Computed values

At the PBEsol+SOC level, L10 IrMn in P4/mmm (ε_[001] = +0.75%, uniaxial) shows a mean density of states in a window of roughly ±0.4 eV centred on E$_F$ of 1.092 states/eV per atom, a maximum local spin moment of 2.574 Bohr magnetons and a maximum absolute local orbital moment of 0.084 Bohr magnetons. According to LAK, TiNb$_2$AlC$_2$ in P3m1 has a mean density of states in a window of roughly ±0.4 eV centred on E$_F$ of 0.327 states/eV per atom. According to optB88-vdW, Ta$_2$HfSnSe$_8$ in C2/m has a mean density of states in a window of roughly ±0.4 eV centred on E$_F$ of 0.344 states/eV per atom. According to HISS, Y$_2$Mn$_3$RuSi$_4$ in C222 has a mean density of states in a window of roughly ±0.4 eV centred on E$_F$ of 0.238 states/eV per atom, a spin polarisation in the vicinity of the Fermi level of 10.77 % and a maximum local spin moment of 4.288 Bohr magnetons. At the vdW-DF-cx level, YBC in P$\bar{6}$m2 shows a mean density of states in a window of roughly ±0.4 eV centred on E$_F$ of 0.129 states/eV per atom. At the r2SCAN-L level, Sc$_2$MoAlGa$_2$ in C2/m shows a mean density of states in a window of roughly ±0.4 eV centred on E$_F$ of 0.683 states/eV per atom and a Sc$_2$MoAl$_3$–Sc$_2$MoGa$_3$ mixing energy (R$\bar{3}$m endmembers as reference) of -5.977 meV/atom. At the WC level, PdCd$_2$ in I4/mcm shows a mean density of states in a window of roughly ±0.4 eV centred on E$_F$ of 0.302 states/eV per atom. According to r2SCAN meta-GGA, Hf$_2$TaNb$_3$C$_4$ in C2 has a mean density of states in a window of roughly ±0.4 eV centred on E$_F$ of 0.309 states/eV per atom, a maximum zone-centre phonon frequency ω$_{max}$ of the modelled cell of 679.3 cm^-1 and a HfNb$_2$C$_2$–HfTa$_2$C$_2$ mixing energy (Immm endmembers as reference) of -1.238 meV/atom. At the LDA (VWN) level, LuScTi$_4$Co$_6$ in I4/mmm (under 7.5 GPa) shows a mean density of states in a window of roughly ±0.4 eV centred on E$_F$ of 1.060 states/eV per atom and a maximum local spin moment of 0.000 Bohr magnetons. According to DFT-LDA, W2Re2TeSSe6 in Pm, #6 has a mean density of states in a window of roughly ±0.4 eV centred on E$_F$ of 0.381 states/eV per atom. At the DFT (PBEsol) level, HfZr$_5$Rh$_4$Cu$_2$ in I4mm shows a mean density of states in a window of roughly ±0.4 eV centred on E$_F$ of 0.832 states/eV per atom, a G$_{Hill}$ of 42.05 GPa, a Hill-averaged Young's modulus of 116.2 GPa, a maximum zone-centre phonon frequency ω$_{max}$ of the modelled cell of 213.6 cm^-1, a Hf$_3$Rh$_2$Cu–Zr$_3$Rh$_2$Cu mixing energy (P4/mmm endmembers as reference) of 2.686 meV/atom and a Voigt-Reuss-Hill Poisson ratio ν$_{VRH}$ of 0.382. According to BEEF-vdW, ordered Ta$_{3.5}$Nb$_{0.5}$Pt in Amm2 has a mean density of states in a window of roughly ±0.4 eV centred on E$_F$ of 1.045 states/eV per atom and a Nb$_4$Pt–Ta$_4$Pt mixing energy (Fmmm endmembers as reference) of 2.971 meV/atom.